* hydroxylated α-Al<sub>2</sub>O<sub>3</sub>(0001) with 15.3 bridging OH/nm², reaction O-H* + O-Mg(C5H5)* → (O)2Mg* + CpH (later ligand exchange; following O-H* + MgCp2 → O-Mg(C5H5)* + CpH; the grafted Mg is bonded to one O and two OH of the surface), surface cell area 1.37 nm²: RPBE//r2SCAN+rVV10 (remark: not checked against measurements) overall reaction energy, products separated 0.91 eV, reaction energy to the adsorbed products, before desorption 0.72 eV, desorption energy E<sub>des</sub> (gaseous product) 0.18 eV
* surface reaction CHCHCCH_ads → CHCCHC_ads + H_ads on single-crystal Ru(10-15): r2SCAN+rVV10//rev-vdW-DF2 (remark: not checked against measurements) Δ<sub>r</sub>E for separately adsorbed species -0.23 eV
* dissociation of adsorbed H<sub>2</sub>O into adsorbed OH and H on Mo(110) with 2.3 preadsorbed Cp ligands per nm², 1.75 nm² surface supercell: r2SCAN+rVV10//rev-vdW-DF2 (remark: not checked against measurements) Δ<sub>r</sub>E for separately adsorbed species -1.56 eV
* *WOCl<sub>4</sub> + *SiCl<sub>3</sub> → *WOCl<sub>3</sub> + *SiCl<sub>4</sub> on Si-terminated tetragonal-phase WSi<sub>2</sub>(112): optB88-vdW//rev-vdW-DF2 (remark: this method puts whole depositions too far uphill; the surface itself rearranges) Δ<sub>r</sub>E for separately adsorbed species 0.43 eV
* the reaction Al(CH3)* → Al* + CH3* on Rh(111): optB88-vdW//rev-vdW-DF2 (remark: this method puts whole depositions too far uphill) Δ<sub>r</sub>E for separately adsorbed species 0.70 eV
* amorphous Si2N2O with 1.7 NH2, 3.4 OH and 3.4 NH per nm², reaction Ru(tmm)(CO)3 → Ru(tmm)(CO)2* + CO (Ru(tmm)(CO)3 = tricarbonyl(trimethylenemethane)ruthenium), 1.18 nm² cell: ωB97M-V//r2SCAN+rVV10 (remark: not checked against measurements; its edge-sharing tetrahedra may be unusually reactive; one patch of a glass that a learned potential made; the slab has a lower form) reaction energy from the separated reactants to the adsorbed products 0.33 eV, reaction energy to the fully separated products, referenced to the separated reactants 0.53 eV, desorption energy E<sub>des</sub> of the gas-phase product 0.20 eV
* amorphous HfO2 with 6.7 OH per nm², reaction O-H* + HfCl4 → O-HfCl3* + HCl at a full inhibitor layer of butanethiol (bound by BuSH + OH* → C4H9S* + H2O; 3.3 per nm²), less one molecule per cell,, 1.19 nm² cell: rev-vdW-DF2//r2SCAN+rVV10 (remark: not checked against measurements; one patch of a glass that a learned potential made; the separated products may be too high) reaction energy to the fully separated products, referenced to the separated reactants -0.54 eV
* SiI<sub>2</sub>CH<sub>3</sub>(a) → SiICH<sub>3</sub>(a) + I(a) on the Si-terminated (110) face of Mo<sub>3</sub>Si: r2SCAN+rVV10//rev-vdW-DF2 (remark: not checked against measurements) Δ<sub>r</sub>E for separately adsorbed species -0.02 eV